Computed values

HfZr2N (space group Cmc21), (061) surface / r2SCAN / surface energy γ: 1.94 J/m²
intermetallic Ti3Mo2Ru2 (11-26) (space group R-3m, rhombohedral) / r2SCAN / surface energy γ: 3.06 J/m²